Simulation summary

BaNiF4 (space group Cmc21) was studied in r2SCAN, where its formation energy equals -3.25 eV/atom.

Within LDA, HfCu2S3 (space group P21/m) (remark: doubtful: it includes the strain energy of another functional's geometry) is found to have a formation energy of -0.99 eV/atom.

ZnMn2O6 (space group P-31m) was studied in HSE06 (remark: doubtful: it includes the strain energy of another functional's geometry), where its formation energy equals -1.12 eV/atom.

Within r2SCAN, SnIn4Te5 (space group I4/mmm) is found to have a formation energy of -0.35 eV/atom.

Within HSE06, LaRb2CsF6 (space group C2/m) is found to have a formation energy of -3.38 eV/atom.

Within LDA, GaLa2N3 (space group C2/c) (remark: doubtful: it includes the strain energy of another functional's geometry) is found to have a formation energy of -1.36 eV/atom.

Ba2DySbO6 (space group Fm-3m) was studied in MS0, where its formation energy equals -2.82 eV/atom.

CrInCs2I6 (space group Fm-3m) was studied in HSE06 (remark: not the ground state), where its formation energy equals -1.14 eV/atom.

Cr2WTa (space group Fm-3m) was studied in r2SCAN, where its formation energy equals 0.09 eV/atom.

Within HSE06, Al3GaIn4Sb8 (space group Cm) (remark: doubtful: it includes the strain energy of another functional's geometry) is found to have a formation energy of -0.24 eV/atom.

Within PBEsol, Ni5Ir5La2 (space group Pmmm) is found to have a formation energy of -0.38 eV/atom.

Ru3Co5Zr6Mg2 (space group Pm) was studied in MACE-MPA-0 (machine-learned potential), where its formation energy equals -0.36 eV/atom.

Within r²SCAN+SOC, MoAs2 (molybdenum diarsenide) (space group C2/m) (remark: doubtful: it includes the strain energy of another functional's geometry) is found to have a formation energy of -0.28 eV/atom.

Within LDA, Zr2Hf2SiC2 (space group Cmcm) (remark: doubtful: it includes the strain energy of another functional's geometry) is found to have a formation energy of -0.86 eV/atom.

Within rev-vdW-DF2, SrGe2I6 (space group C2/m) is found to have a formation energy of -1.09 eV/atom.

Within PBEsol, Au2RbCs (space group Amm2) is found to have a formation energy of -0.20 eV/atom.

Ni8PtCo4 (space group C2/m) was studied in r2SCAN, where its formation energy equals -0.02 eV/atom.

SrPo (strontium polonide) (space group Fm-3m) was studied in r²SCAN+SOC, where its formation energy equals -1.66 eV/atom.

Within HSE06, monoclinic Cu2SiS3 (space group Cc) is found to have a formation energy of -0.57 eV/atom.

Within r2SCAN, Co2Gd2BC3 (space group P1) (remark: doubtful) is found to have a formation energy of -0.39 eV/atom.

Within SevenNet-l3i5 (machine-learned potential), Sn4MoRe3W4 (space group Amm2) is found to have a formation energy of 0.15 eV/atom.

Sn3Hg2CdAg6S6Se6 (space group P1) was studied in PBEsol, where its formation energy equals -0.23 eV/atom.

Sn2CuSr (space group Cmcm) was studied in HSE06 (remark: doubtful: it includes the strain energy of another functional's geometry), where its formation energy equals -0.45 eV/atom.

CdZnAg4Cu6 (space group Amm2) was studied in PBEsol, where its formation energy equals 0.06 eV/atom.